{"formula": "low-density amorphous InGaZnO4 (4.75 g/cm³)", "case": "Zn atom (bonded to 4 O; 3.86 Å from the defect) at an O vacancy (charge +2; the missing O was bonded to 3 In and 1 Ga; nearest metals In at 2.4 Å, In at 2.6 Å, Ga at 2.7 Å, In at 3.0 Å and Zn at 3.6 Å)", "xc": "DFT-r2SCAN", "remark": "such values missed their lab check; a learned potential made the glass; the structure isn't a minimum in HSE06; includes a lasting rearrangement of the glass", "quadrupole coupling C_Q of ⁶⁷Zn [MHz]": -22.6, "field-gradient asymmetry η": 0.75}